[HSE06] Mn2GeSe4 (I-42m) (remark: not the ground state): calculated electronic band gap = 1.61 eV